Computed values

hexagonal carborundum (space group P63mc, #186), 1/3[1-100](0001) slip, 6H polytype, in the glide set, with 2×10²⁰ free holes per cm³ by LDA on r2SCAN geometries (remark: not checked against measurements) → unstable stacking energy, atoms relaxed only perpendicular to the fault plane 2899 mJ/m², γ-surface energy at the full slip vector, atoms relaxed only perpendicular to the slip plane 2.8 mJ/m²